rutile GeO₂, sulfur–vacancy complex (S_O–V_O), minimum-energy geometry along the jump path / PBEsol (remark: a rival form or path lies close; not checked against measurements) / lowest principal value of the force dipole tensor at defect charge q = 0 (positive when it dilates the crystal): 6.3 eV / middle principal value of the elastic dipole tensor Pij at q = 0 (positive = expands the crystal): 16.1 eV / largest principal value of the elastic dipole tensor in charge state 0 (positive for lattice expansion): 18.3 eV
tetragonal TaAs (space group I4₁md), freestanding 1.17 nm thick membrane with (001) surface orientation, made, thickness: 8 atomic layers, termination: asymmetric (Ta on top), top-side adsorbate: ordered H at 8.4 atoms/nm², temperature: 300 K, transport axis: in-plane <100> with the higher conductance / r²SCAN (remark: not checked against measurements) / width-normalised ballistic conductance for a chemical potential shift of -0.2 eV: 8.40 G₀/nm / width-normalised ballistic conductance for a chemical potential shift of -0.1 eV: 8.01 G₀/nm / width-normalised ballistic conductance for a chemical potential shift of +0.1 eV: 5.44 G₀/nm / width-normalised ballistic conductance for a chemical potential shift of +0.2 eV: 4.72 G₀/nm
bare (100) face of MgO, C atom (bonded to 3 H and C; one of 6 alike) of intact adsorbed W(NtBu)2(NMe2)2, at a coverage of 0.57/nm² / r²SCAN ΔSCF on r²SCAN+rVV10 geometries (remark: its lab check passed, but had no case like this) / binding energy Eb of the carbon 1s level with respect to the vacuum level of the surface without adsorbates (calibrated to one measured line): 289.23 eV
bare Rh(111), band of the in-plane vibration of H bonded to three Rh (the lower in wavenumber of 2 such; one mode per cell) at the reacting site before the step Br* + H* → HBr (earlier: HBr dissociates at a bond to H), 1.0 nm² cell / rev-vdW-DF2 (remark: such values missed their lab check in r2SCAN+rVV10) / ν̃_harm: 717 cm⁻¹
α-quartz SiO₂, silver atom occupying a silicon lattice site (Ag_Si), net charge +1, spin quantum number 1, approx. C1 local symmetry / PBEsol on HSE06 geometries (remark: a lower, rearranged state exists; may be spin-contaminated) / sum of Ag atomic spin populations: 0.13 electrons / sum of O atomic spin populations: 1.89 electrons / sum of Si atomic spin populations: -0.01 electrons
Si2H6 adsorbed on Si-terminated MnP-type RhSi(011) (axes b < a < c) precovered with 10.1 F per nm², 1.58 nm² cell / rev-vdW-DF2 (remark: the surface itself rearranges; an adsorbed state may be short-lived; the layer has a lower arrangement that the search missed; may include a further rebuilding of the surface) / minimum bond length from adsorbed-species silicon to surface rhodium: 2.51 Å / minimum bond length from adsorbed-species hydrogen to surface rhodium: 1.64 Å / largest Si-H bond length inside the adsorbate: 1.74 Å / d(Si–Si) in the adsorbate: 2.37 Å
GaSb, rhodium atom occupying a gallium lattice site (Rh_Ga) / HSE06 / nearest-neighbour Rh–Sb distance, charge state 0: 2.51 Å / off-centre displacement of the Rh atom at charge 0: 0.25 Å / nearest-neighbour Rh–Sb distance, charge state -1: 2.52 Å / off-centre displacement of the Rh atom at charge -1: 0.17 Å
dangling bond on a C atom bonded to three C, near the interface of SiO₂ on diamond(111), 0.9 Å into the diamond from interface 2 / HSE06 (remark: one site in one model; one charge is only metastable; this method failed its lab check on Si and SiC) / transition level above valence band of diamond (+1/0): -0.04 eV
cubic Ir (space group Fm-3m), H adatom on the (111) surface, stepped (332) slab, no reconstruction, step type: B (close-packed, triangular microfacet), terrace width: 12.5 Å, coverage: 1 H per 8.1 Å of step, site: step, bonded neighbors: 2 edge Ir / PBEsol / Δz above the unrelaxed step-edge atoms: 0.93 Å / signed horizontal distance from the ideal, unrelaxed step edge (downhill positive): 0.35 Å / minimum H-Ir distance: 1.78 Å
Hf(NEtMe)4 adsorbed on bare bixbyite Y2O3(111), molecularly adsorbed at 0.52 per nm² / r²SCAN+rVV10 / sum of the net atomic Bader charges over the adsorbate: -0.16 e / vacuum level shift upon adsorption: -0.12 eV
surface-fluorinated monoclinic HfO₂(-111) (F coverage: 18.3 atoms/nm²), ligand transfer F* + SnCl2 → Cl* + SnFCl, which hands Cl to a top Hf atom (originally bonded to 5 F and 3 O), 1.31 nm² surface cell / r²SCAN+rVV10 (remark: this method missed its lab check on barriers; a lower path may exist; the barrier may be largely the molecule's release from another site; the product has a lower form; the products lie above the transition state; the saddle covers only part of the step; the starting site has a lower form; the surface is metastable, as it has a lower form) / overall activation energy with desorption included, taken as the largest climb from any state to a later one: 3.51 eV
Sn in place of one Mo atom 4.6 Å below the Mo/Si-terminated tetragonal MoSi2(110) surface / RPBE on rescaled rev-vdW-DF2 geometries (remark: the same calculation in rev-vdW-DF2 missed its lab check on pure metals) / formation energy of substitutional Sn on the Mo site (relative to bulk solid α-Sn and Mo): 5.62 eV